Simulation summary

RbC2O2 (space group C2/m) was studied in HISS+SOC, where its calculated smallest direct gap equals 4.824 eV.
ordered Mg₀.₅Cd₀.₅S (space group R3m, no. 160) (-0.75% (0001) biaxial strain) was studied in GGA-PBEsol, where its calculated smallest direct gap equals 1.808 eV.
Within LDA, Mg₂FeH₆ (space group Fm3̄m, no. 225) (under an applied pressure of 20 GPa) is found to have a calculated smallest direct gap of 1.867 eV.
Within B1WC, SrPb₅Te₆ (space group C2/m, no. 12) is found to have a calculated smallest direct gap of 1.631 eV.